DFT results

Crystal & Space group & Method & Surface energy [J m-2] \\
\hline
(11-1) Li$_{4}$WO$_{5}$ surface & P-1 & r2SCAN & 0.72 \\